DFT results

| formula | space group | case | functional | remark | energy of formation [eV] |
|---|---|---|---|---|---|
| Ge2Mn2Y | I4/mmm, tetragonal | V_Y⁰, 25-site supercell, all Δμ = 0 relative to the elemental phases | PBEsol | - | 4.42 |
| BiSeBr | - | neutral Bi vacancy in a sheet, 36-atom cell, from the pure elements | PBEsol | - | 4.40 |
| AgPd2Zr | P4/mmm, tetragonal | V_Pd⁰, 32-site supercell, all Δμ = 0 relative to the elemental phases | r²SCAN | - | 2.11 |
| In2IrMg4Pd | P-6m2, hexagonal | V_Mg⁰ (next to 3 In, 1 Ir, 4 Mg and 3 Pd), 32-site supercell, all Δμ = 0 relative to the elemental phases | HSE06 | doubtful: it includes the strain energy of another functional's geometry | 0.81 |
| Hf3S5Te3Zr | Pm, monoclinic | V_Te⁰ (next to 1 Hf and 2 Zr), 24-site supercell, all Δμ = 0 relative to the elemental phases | rVV10 | doubtful | 2.59 |
| Zr2TaS6 | - | neutral Zr vacancy in a sheet, 27-atom cell, from the pure elements | PET-MAD-S 1.6 (machine-learned potential) | - | 6.61 |
| TiIrCuAl | F-43m | neutral Cu vacancy, 32-atom cell, from the pure elements | mBEEF | doubtful: it includes the strain energy of another functional's geometry | 0.60 |
| Br6HfLi2 | P-31m, trigonal | V_Br⁰, 27-site supercell, all Δμ = 0 relative to the elemental phases | optB88-vdW | doubtful: it includes the strain energy of another functional's geometry | 4.25 |
| HfN4Y2Zr | P2/m, monoclinic | Hf_Zr⁰, 64-site supercell, all Δμ = 0 relative to the elemental phases | HSE06 | doubtful: it includes the strain energy of another functional's geometry | 0.03 |
| Sr3Au2Sn2 | C2/m | neutral Au-on-Sn antisite, 28-atom cell, from the pure elements | r2SCAN+SOC | doubtful: it includes the strain energy of another functional's geometry | 0.18 |
| AlCaCuZn | R3m, rhombohedral | Ca_Al⁰, 32-site supercell, all Δμ = 0 relative to the elemental phases | AM05 | doubtful: it includes the strain energy of another functional's geometry | 1.69 |
| BIr6Ti2 | Fm-3m, cubic | V_B⁰, 36-site supercell, all Δμ = 0 relative to the elemental phases | MACE-MPA-0 (machine-learned potential) | - | 0.68 |